low-density a-InGaZnO4 (ρ = 5.24 g/cm³), 24 In atoms, defect-free, melt-quenched sample 6
functional: HSE06 on r2SCAN geometries
remark: such values missed their lab check, which had only other elements; a learned potential made the glass
mean size of the quadrupole coupling C_Q of ¹¹⁵In (over all): 230 MHz
mean size of the quadrupole coupling C_Q of ¹¹⁵In (over the 16 bonded to 5 O): 252 MHz
mean size of the quadrupole coupling C_Q of ¹¹⁵In (over the 8 bonded to 6 O): 188 MHz

amorphous oxide with a metal composition of In:Ga:Zn = 2:2:1, 28 In atoms, defect-free, melt-quenched sample 7
functional: r²SCAN
remark: such values missed their lab check, which had only other elements; a learned potential made the glass
mean size of the quadrupole coupling C_Q of ¹¹⁵In (over all): 222 MHz
mean size of the quadrupole coupling C_Q of ¹¹⁵In (over the 9 bonded to 5 O): 295 MHz
mean size of the quadrupole coupling C_Q of ¹¹⁵In (over the 18 bonded to 6 O): 181 MHz

a-In-Ga-O (cation ratio In:Ga = 1:5), 12 In atoms, defect-free, melt-quenched sample 2
functional: HSE06 on r2SCAN geometries
remark: such values missed their lab check, which had only other elements; a learned potential made the glass
mean size of the quadrupole coupling C_Q of ¹¹⁵In (over all): 244 MHz
mean size of the quadrupole coupling C_Q of ¹¹⁵In (over the 3 bonded to 5 O): 232 MHz
mean size of the quadrupole coupling C_Q of ¹¹⁵In (over the 9 bonded to 6 O): 248 MHz

amorphous oxide with a metal composition of In:Ga:Zn = 3:1:1, pristine structure
functional: HSE06 on r2SCAN geometries
remark: such values missed their lab check, which had only other elements; a learned potential made the glass
mean size of the quadrupole coupling C_Q of ¹¹⁵In (mean over 4 quenched samples): 209 MHz
mean size of the quadrupole coupling C_Q of ¹¹⁵In (lowest of 4 quenched samples): 197 MHz
mean size of the quadrupole coupling C_Q of ¹¹⁵In (highest of 4 quenched samples): 219 MHz
scatter (1σ) of the mean size of the quadrupole coupling C_Q of ¹¹⁵In (over 4 quenched samples): 10 MHz